First-principles data

DFT-r2SCAN gives Cs₂V₂Al₂O₇ in Cm a largest local magnetic moment (spin contribution) of 1.360 μ_B.
PBE+U predicts that Mg₃Ni₃VO₈ in C2/m has a largest local magnetic moment (spin contribution) of 1.780 μ_B.